Computed values

* trigonal Ca3S2Te (#164), (0001) biaxial strain, ε = -2.25%: PET-OMat-S (machine-learned potential) mean atomic volume 25.5 Å³/atom
* monoclinic BaMg2SbBi (#8): r²SCAN mean electronic dielectric constant ε_∞ 9.572, polarization-averaged long-wavelength refractive index 3.094